DFT results

MgZn7SeTe7 (Cm), neutral Zn vacancy (site 1 of 7), 32-atom cell, from the pure elements by HSE06 hybrid DFT (remark: doubtful: it includes the strain energy of another functional's geometry) -> ΔEf 3.19 eV
IrWO5 (Amm2), neutral O vacancy (next to 1 Ir and 1 W), 28-atom cell, from the pure elements by GGA-PBEsol -> ΔEf 3.58 eV
Ti4CoAg (P4/mmm), neutral Ag vacancy, 24-atom cell, from the pure elements by GGA-PBEsol -> ΔEf 1.66 eV
rock-salt AgBr, V_{Br} (q = 0), Br-rich environment, 32 atoms per supercell by AM05 (remark: doubtful: the cell isn't fully relaxed) -> ΔEf 1.23 eV
W₃MoS₃Te₅ (P1, triclinic), V_{S} (q = 0) (site 3 of 3), 24-atom supercell, referenced to the pure elements by vdW-DF-cx (remark: doubtful: it includes the strain energy of another functional's geometry) -> ΔEf 4.50 eV
Pd₁₂In₃Sb (P4/mmm, tetragonal), V_{In} (q = 0) (site 2 of 2), 32-atom supercell, referenced to the pure elements by GGA-PBEsol -> ΔEf 3.63 eV
CsSnF3 (Pnma), neutral F vacancy (site 1 of 3), 40-atom cell, from the pure elements by SevenNet-0 (machine-learned potential) -> ΔEf 4.09 eV
Pt₂SnSb₃ (Pm, monoclinic), V_{Sb} (q = 0) (site 3 of 3), 24-atom supercell, referenced to the pure elements by GGA-PBEsol -> ΔEf 2.97 eV
Mg₆CrS₈ (Fm3̄m, cubic), V_{S} (q = 0) (6-fold site), 30-atom supercell, referenced to the pure elements by PET-OMat-S (machine-learned potential) -> ΔEf 1.17 eV
Sc₂Pd₅Au₅ (C2/m, monoclinic), V_{Au} (q = 0) (next to 2 Au, 8 Pd and 2 Sc), 36-atom supercell, referenced to the pure elements by r2SCAN meta-GGA -> ΔEf 1.62 eV
Ba2Pt3AuGa4 (P-4m2), neutral Pt vacancy (4-fold site), 30-atom cell, from the pure elements by rMS-RPBEl (remark: doubtful: it includes the strain energy of another functional's geometry) -> ΔEf 1.20 eV
Sc₂GeTe (R3̄m, rhombohedral), Oᵢ (q = 0), 28-atom supercell, referenced to the pure elements by GGA-PBEsol -> ΔEf -2.78 eV
TaZn₂Ga₄ (I4/mmm, tetragonal), V_{Ta} (q = 0), 28-atom supercell, referenced to the pure elements by PET-OMat-S (machine-learned potential) -> ΔEf 1.36 eV
CdIn₂SiAs₄ (I4̄2m, tetragonal), In_{Si} (q = 0), 32-atom supercell, referenced to the pure elements by r2SCAN meta-GGA -> ΔEf 0.49 eV
Nb₁₄WFe (P4/mmm, tetragonal), Fe_{Nb} (q = 0) (site 1 of 5), 32-atom supercell, referenced to the pure elements by MACE-MPA-0 (machine-learned potential) -> ΔEf 0.26 eV
CsMgAgS₂ (Cmme, orthorhombic), V_{Mg} (q = 0), 30-atom supercell, referenced to the pure elements by GGA-PBEsol -> ΔEf 5.11 eV